rigid-ion Morse (force field) gives rhombohedral Sn₃GeO₈ (space group R3̄, #148) a single-crystal elastic constant C44 of 114.3 GPa, a ν (Hill average) of 0.277, a polycrystalline longitudinal elastic wave velocity v_l of 7.524 km/s, a polycrystalline transverse sound velocity of 4.179 km/s and a θ_D from the mean sound velocity of 632.2 K. HSE06 gives rhombohedral BiFeO3 (space group R3c) (+2.25% biaxial strain in the (0001) plane, other dimensions held) a magnetization M of 0.0 μB per atom. In experiments on BiFeO3 (perovskite), the saturation moment per atom is 0.01 μB (in a saturating field, 5 K, weak ferromagnetism of canted antiferromagnet, epitaxial film, SQUID magnetometry). rev-vdW-DF2 gives hexagonal actinium trichloride (AcCl₃) (space group P6₃/m, #176) (remark: doubtful) a harmonic average of the effective mass of holes over crystal directions of 1.747 m_0. r²SCAN gives tetragonal protactinium tetrachloride (PaCl₄) (space group I4₁/amd, #141) (constrained to the PaBr₄ lattice) a calculated band-gap energy of 0.7 eV.